## elementary step CCHCH2CHCCH2CH2CHO* + O* → CCHCH2CCCH2CH2CHO* + OH* on Ru(0001)
RPBE//rev-vdW-DF2 results
transition-state energy relative to the separately adsorbed reactants: 1.24 eV

## TiBr2* + H* → TiBr* + HBr* on γ-TiAl(110) (Al termination)
RPBE//rev-vdW-DF2 results
remark: may include the slab's own magnetism
transition-state energy relative to the separately adsorbed reactants: 2.35 eV

## reaction MoO2Cl2* + SiCl3* → MoO2Cl* + SiCl4* on Mo/Si-terminated tetragonal MoSi2(110)
r2SCAN+rVV10//rev-vdW-DF2 results
remark: the same calculation in rev-vdW-DF2 missed its lab check
transition-state energy relative to the separately adsorbed reactants: 0.86 eV

## reaction TaI5* + AlH3* → AlH3I* + TaI4* on the Al-terminated Al3Ta(110) surface
rev-vdW-DF2 results
remark: this method missed its lab check; further bonds break past the saddle
transition-state energy relative to the separately adsorbed reactants: 0.49 eV

## Si3H8(ad) + Br(ad) → SiH3SiH2SiH2(ad) + HBr(ad) on TiSi2(021) (C49 phase, Si termination, a < c < b)
rev-vdW-DF2 results
remark: this method missed its lab check; an adsorbate has partly split
transition-state energy relative to the separately adsorbed reactants: 1.33 eV

## elementary step CHCCHCHCC* + O* → CCCHCHCC* + OH* on Mo(111)
rev-vdW-DF2 results
remark: this method missed its lab check
transition-state energy relative to the separately adsorbed reactants: 1.27 eV

## surface reaction Rh(C2H5)Cl2* + H* ⟶ RhCl2* + C2H6* on the Al/Rh-terminated RhAl(110) slab
rev-vdW-DF2 results
remark: this method missed its lab check
transition-state energy relative to the separately adsorbed reactants: 0.83 eV

## the reaction MoO2Cl2* + H* → MoO2Cl* + HCl* on Si-terminated Mo5Si3(110)
r2SCAN+rVV10//rev-vdW-DF2 results
remark: the same calculation in rev-vdW-DF2 missed its lab check
transition-state energy relative to the separately adsorbed reactants: 1.63 eV